| Compound | Space group | Case | Theory | Remark | Result | measured |
|---|---|---|---|---|---|---|
| beta-HfBaP2O8 | - | - | r2SCAN meta-GGA | - | volume per atom 15 Å^3/atom | - |
| InRu2Y3 | P4/mmm | - | SevenNet-l3i5 (machine-learned potential) | without LO-TO splitting | ω_max(Γ) 183 cm-1 | - |
| Ge2P3N | P21 | - | DFT-LDA | doubtful: the cell and its end members may not have kept one structure | mixing energy relative to GeN2 and GeP2 in the Pa-3 structure 101.5 meV/atom | - |
| ScAl2N3 | I-4m2 | - | DFT (PBEsol) | - | bulk elastic modulus 179 GPa | - |
| rock-salt ZnTe | Fm-3m | - | HSE06 hybrid DFT | - | density of states N(E) averaged over approximately EF ± 0.2 eV 0.387 states/eV per atom | - |
| MgGaN | P4/nmm | - | AM05 | - | volume per atom 12 Å^3/atom | - |
| LiTiNO | Pmmn | - | r2SCAN meta-GGA | doubtful | effective mass of electrons 0.91 m_e | - |
| B2 AlIr | - | biaxially strained by +1.5% in the (110) plane | HSE06 hybrid DFT | doubtful | average band velocity magnitude at EF 4.457 10⁵ m/s | - |
| Ga4AlAs2Bi3 | Imm2 | at the lattice parameters of Ga4AlAs2Sb3 | HISS | doubtful | theoretical band-gap energy 0.3 eV | - |
| ordered SnS0.25Te0.75 | R-3m | - | HISS+SOC | - | theoretical band-gap energy 0.0 eV | - |
| NiLa2Ge3 | Pmm2 | - | HSEsol | - | theoretical band-gap energy 0.0 eV | NiLa2Ge3 (AlB2-derived hexagonal, P6/mmm): band gap = 0 eV (a metal, no gap) |
| TaWMo4 | Cmmm | -3% biaxial strain in the (010) plane, other dimensions held | HSE06 hybrid DFT | - | density of states N(E) averaged over approximately EF ± 0.2 eV 0.384 states/eV per atom; strain-induced change in total energy 67.27 meV/atom; avg. in-plane stress (+ = tension) -24.09 GPa | - |
| Mg2InPN4 | Pmn21 | - | EV93 | - | theoretical band-gap energy 2.2 eV | - |
| Ba2Sb2O5 | P2_1/c | - | MACE-MPA-0+D3(BJ) (machine-learned potential) | - | minimum optical phonon frequency ω_min at the Γ point (imaginary modes negative) 36.68 cm-1 | - |
| silicon dioxide (SiO2) | Pnma | - | optB88-vdW | - | theoretical band-gap energy 6.2 eV | SiO2 (amorphous, fused silica): band gap = 9.0 eV (298 K) |
| SnPd5 | R32 | - | MACE-MPA-0 (machine-learned potential) | - | GH 36.96 GPa; Young's modulus (Voigt–Reuss–Hill average) 102.3 GPa; elastic stiffness coefficient c11 204.4 GPa; elastic stiffness coefficient c12 139.0 GPa; elastic stiffness coefficient c13 101.4 GPa; elastic stiffness coefficient c33 237.4 GPa | - |